Simulation summary

Calculations on an In atom (bonded to 5 O; to 6 O without the defect; 2.95 Å from the defect) at interstitial H (charge -1; as a hydroxyl; nearest metals In at 2.5 Å, In at 2.6 Å, In at 2.7 Å, In at 2.9 Å and In at 3.0 Å) in amorphous In2O3 with r2SCAN (remark: not checked against measurements; a learned potential made the glass; it may ionize in a larger cell; metals trap two of the electrons, and in HSE06 such forms are almost never as stable as charge +1; without the cell's charged background, about 0.2 eV higher per unit of positive charge; with the core hole its sign may differ) yield an initial-state indium 1s core-electron binding energy minus its mean value in the film without defects of 0.00 eV and an initial-state In 1s core-level shift (CLS) from the same atom's binding energy in the pristine structure of 0.08 eV.
Calculations on an In atom (bonded to 5 O; 3.05 Å from the defect) at an O vacancy holding one H (charge +1; as H on metal; the missing O was bonded to 2 In and 1 Ga; nearest metals Ga at 1.9 Å, In at 2.1 Å, In at 2.4 Å, Ga at 3.0 Å and In at 3.1 Å) in amorphous In-Ga oxide (In:Ga = 2:1) with r2SCAN (remark: not checked against measurements; a learned potential made the glass; without the cell's charged background, about 0.2 eV higher per unit of positive charge; with the core hole its sign may differ) yield an initial-state indium 1s core-electron binding energy minus its mean value in the film without defects of 0.24 eV and an initial-state In 1s core-level shift (CLS) from the same atom's binding energy in the pristine structure of 0.20 eV.
Calculations on an In atom (bonded to 6 O; 3.39 Å from the defect) at interstitial H (charge +1; as a hydroxyl; nearest metals Ga at 2.3 Å, In at 2.6 Å, In at 2.8 Å, Ga at 3.1 Å and In at 3.2 Å) in amorphous In-Ga-Zn oxide (In:Ga:Zn = 2:1:1) with r2SCAN (remark: not checked against measurements; a learned potential made the glass; includes a lasting rearrangement of the glass; without the cell's charged background, about 0.2 eV higher per unit of positive charge; with the core hole its sign may differ) yield an initial-state indium 1s core-electron binding energy minus its mean value in the film without defects of 0.14 eV and an initial-state In 1s core-level shift (CLS) from the same atom's binding energy in the pristine structure of 0.11 eV.
Calculations on an In atom (bonded to 5 O; 3.83 Å from the defect) at an O vacancy holding one H (charge -1; as H on metal; the missing O was bonded to 1 In, 1 Ga and 2 Zn; nearest metals Ga at 1.8 Å, Zn at 2.1 Å, In at 2.4 Å, Zn at 2.7 Å and Ga at 3.2 Å) in amorphous In-Ga-Zn oxide (In:Ga:Zn = 3:2:1) with r2SCAN (remark: not checked against measurements; a learned potential made the glass; it may ionize in a larger cell; metals trap two of the electrons, and in HSE06 such forms are almost never as stable as charge +1; without the cell's charged background, about 0.2 eV higher per unit of positive charge; with the core hole its sign may differ) yield an initial-state indium 1s core-electron binding energy minus its mean value in the film without defects of 0.19 eV and an initial-state In 1s core-level shift (CLS) from the same atom's binding energy in the pristine structure of 0.08 eV.
With r2SCAN, we obtain for an In atom (with a share of the trapped electrons; neighbours O at 2.15, 2.15, 2.16 and 2.32 Å; nearest metal Ga at 2.96 Å; 1.74 Å from the defect) at an O vacancy (charge 0; the missing O was bonded to 3 In and 1 Ga; nearest metals In at 1.7 Å, Ga at 1.8 Å, In at 2.2 Å, In at 2.6 Å and Ga at 3.0 Å) in In-Ga-O in the amorphous phase (In:Ga at. ratio 1:1) (remark: not checked against measurements; a learned potential made the glass; with the core hole its sign may differ) an initial-state indium 1s core-electron binding energy minus its mean value in the film without defects of -0.01 eV and an initial-state In 1s core-level shift (CLS) from the same atom's binding energy in the pristine structure of 0.10 eV.
With r2SCAN, we obtain for an In atom (bonded to 6 O; 3.39 Å from the defect) at an O vacancy (charge 0; the missing O was bonded to 1 In and 2 Ga; nearest metals In at 1.5 Å, Ga at 1.6 Å, Ga at 2.4 Å, Zn at 2.7 Å and In at 3.4 Å) in amorphous In-Ga-Zn oxide (In:Ga:Zn = 3:1:1) (remark: not checked against measurements; a learned potential made the glass; with the core hole its sign may differ) an initial-state indium 1s core-electron binding energy minus its mean value in the film without defects of 0.12 eV and an initial-state In 1s core-level shift (CLS) from the same atom's binding energy in the pristine structure of 0.10 eV.
With r2SCAN, we obtain for an In atom (bonded to 6 O; 3.69 Å from the defect) at two interstitial H from a split H2 (charge 0; as one H on metal and a hydroxyl; the metals nearest to either H are Zn at 1.7 Å, Zn at 1.8 Å, Zn at 2.2 Å, In at 2.6 Å and In at 2.8 Å) in amorphous multicomponent oxide with In, Ga and Zn cations in a mole ratio of 2:1:3 (remark: not checked against measurements; a learned potential made the glass; with the core hole its sign may differ) an initial-state indium 1s core-electron binding energy minus its mean value in the film without defects of -0.10 eV and an initial-state In 1s core-level shift (CLS) from the same atom's binding energy in the pristine structure of 0.04 eV.
With r2SCAN, we obtain for an In atom (bonded to 5 O; 3.76 Å from the defect) at an O vacancy with one H 3.4 Å away (charge -1; as H on metal; the missing O was bonded to 1 Ga and 2 Zn; the metals nearest to the vacant site are Zn at 1.6 Å, Zn at 1.7 Å, Zn at 2.1 Å, Zn at 2.2 Å and Zn at 3.3 Å) in amorphous multicomponent oxide with In, Ga and Zn cations in a mole ratio of 1:1:4 (remark: not checked against measurements; a learned potential made the glass; it may ionize in a larger cell; metals trap two of the electrons, and in HSE06 such forms are almost never as stable as charge +1; includes a lasting rearrangement of the glass; without the cell's charged background, about 0.2 eV higher per unit of positive charge; with the core hole its sign may differ) an initial-state indium 1s core-electron binding energy minus its mean value in the film without defects of 0.06 eV and an initial-state In 1s core-level shift (CLS) from the same atom's binding energy in the pristine structure of 0.01 eV.
Calculations on an In atom (bonded to 6 O; 3.12 Å from the defect) at interstitial H (charge -1; as H on metal; nearest metals In at 1.8 Å, In at 2.0 Å, Ga at 2.9 Å, In at 3.1 Å and In at 3.3 Å) in amorphous In-Ga oxide (In:Ga = 3:1) with r2SCAN (remark: not checked against measurements; a learned potential made the glass; usually not the lowest form at this charge; without the cell's charged background, about 0.2 eV higher per unit of positive charge; with the core hole its sign may differ) yield an initial-state indium 1s core-electron binding energy minus its mean value in the film without defects of -0.13 eV and an initial-state In 1s core-level shift (CLS) from the same atom's binding energy in the pristine structure of -0.30 eV.
With r2SCAN, we obtain for an In atom (bonded to 5 O; to 6 O without the defect; 2.05 Å from the defect) at an O vacancy (charge 0; the missing O was bonded to 3 In and 1 Zn; nearest metals In at 1.6 Å, Zn at 1.8 Å, In at 2.0 Å, In at 2.9 Å and In at 3.7 Å) in In-Zn-O in the amorphous phase (In:Zn at. ratio 2:1) (remark: not checked against measurements; a learned potential made the glass; includes a lasting rearrangement of the glass; with the core hole its sign may differ) an initial-state indium 1s core-electron binding energy minus its mean value in the film without defects of 0.15 eV and an initial-state In 1s core-level shift (CLS) from the same atom's binding energy in the pristine structure of 0.86 eV.
With r2SCAN, we obtain for an In atom (bonded to 4 O and 1 H; to 5 O without the defect; 2.12 Å from the defect) at an O vacancy with two H 3.5 and 4.1 Å away (charge 0; as two H on metals; the missing O was bonded to 1 In and 2 Ga; the metals nearest to the vacant site are Ga at 2.0 Å, In at 2.0 Å, Ga at 2.3 Å, In at 3.0 Å and In at 3.5 Å) in In-Ga-O in the amorphous phase (In:Ga at. ratio 1:2) (remark: not checked against measurements; a learned potential made the glass; with the core hole its sign may differ) an initial-state indium 1s core-electron binding energy minus its mean value in the film without defects of 0.42 eV and an initial-state In 1s core-level shift (CLS) from the same atom's binding energy in the pristine structure of 0.42 eV.
With r2SCAN, we obtain for an In atom (bonded to 6 O; 2.68 Å from the defect) at interstitial H (charge +1; as a hydroxyl; nearest metals In at 2.7 Å, Zn at 2.7 Å, Zn at 2.8 Å, In at 2.8 Å and In at 2.9 Å) in amorphous multicomponent oxide with In, Ga and Zn cations in a mole ratio of 4:1:1 (remark: not checked against measurements; a learned potential made the glass; without the cell's charged background, about 0.2 eV higher per unit of positive charge; with the core hole its sign may differ) an initial-state indium 1s core-electron binding energy minus its mean value in the film without defects of -0.05 eV and an initial-state In 1s core-level shift (CLS) from the same atom's binding energy in the pristine structure of 0.13 eV.
With r2SCAN, we obtain for an In atom (bonded to 5 O; 3.83 Å from the defect) at an O vacancy holding one H (charge +1; as H on metal; the missing O was bonded to 4 In; nearest metals In at 2.0 Å, In at 2.3 Å, In at 2.5 Å, In at 2.9 Å and Zn at 3.4 Å) in In-Zn-O in the amorphous phase (In:Zn at. ratio 5:1) (remark: not checked against measurements; a learned potential made the glass; without the cell's charged background, about 0.2 eV higher per unit of positive charge; with the core hole its sign may differ) an initial-state indium 1s core-electron binding energy minus its mean value in the film without defects of 0.12 eV and an initial-state In 1s core-level shift (CLS) from the same atom's binding energy in the pristine structure of -0.04 eV.
With r2SCAN, we obtain for an In atom (bonded to 6 O; 3.86 Å from the defect) at an O vacancy with one H 2.5 Å away (charge -1; as H on metal; the missing O was bonded to 2 In, 1 Ga and 1 Zn; the metals nearest to the vacant site are In at 1.8 Å, In at 1.9 Å, In at 2.7 Å, In at 3.3 Å and Ga at 3.6 Å) in amorphous multicomponent oxide with In, Ga and Zn cations in a mole ratio of 5:1:3 (remark: not checked against measurements; a learned potential made the glass; it may ionize in a larger cell; metals trap two of the electrons, and in HSE06 such forms are almost never as stable as charge +1; without the cell's charged background, about 0.2 eV higher per unit of positive charge; with the core hole its sign may differ) an initial-state indium 1s core-electron binding energy minus its mean value in the film without defects of 0.00 eV and an initial-state In 1s core-level shift (CLS) from the same atom's binding energy in the pristine structure of -0.14 eV.
Calculations on an In atom (bonded to 5 O; 2.56 Å from the defect) at interstitial H (charge -1; as a hydroxyl; nearest metals Ga at 2.4 Å, In at 2.6 Å, In at 2.7 Å, In at 2.7 Å and In at 3.2 Å) in amorphous multicomponent oxide with In, Ga and Zn cations in a mole ratio of 10:1:1 with r2SCAN (remark: not checked against measurements; a learned potential made the glass; metals trap two of the electrons, and in HSE06 such forms are almost never as stable as charge +1; includes a lasting rearrangement of the glass; without the cell's charged background, about 0.2 eV higher per unit of positive charge; with the core hole its sign may differ) yield an initial-state indium 1s core-electron binding energy minus its mean value in the film without defects of 0.25 eV and an initial-state In 1s core-level shift (CLS) from the same atom's binding energy in the pristine structure of 0.19 eV.
With r2SCAN, we obtain for an In atom (bonded to 6 O; 3.45 Å from the defect) at an O vacancy with one H 2.5 Å away (charge -1; as H on metal; the missing O was bonded to 2 In and 2 Zn; the metals nearest to the vacant site are In at 1.7 Å, Zn at 1.8 Å, In at 2.1 Å, Zn at 2.3 Å and Ga at 3.4 Å) in a-InGaZnO4 at a low density of 5.24 g/cm³ (remark: not checked against measurements; a learned potential made the glass; it may ionize in a larger cell; metals trap two of the electrons, and in HSE06 such forms are almost never as stable as charge +1; without the cell's charged background, about 0.2 eV higher per unit of positive charge; with the core hole its sign may differ) an initial-state indium 1s core-electron binding energy minus its mean value in the film without defects of 0.05 eV and an initial-state In 1s core-level shift (CLS) from the same atom's binding energy in the pristine structure of 0.04 eV.